First-principles data

Crystal	Case	Method	Remark	Nearest-neighbour distance dNN of O (neighbour: Si), charge -3 [Å]	Δr(O) from the lattice site, q = -3 [Å]
α-N4Si3	O_{N} center, 6c Wyckoff site, 3 Si neighbors, mean distance 1.73 Å	DD-RSH-CAM	this charge state isn't settled	1.82	1.60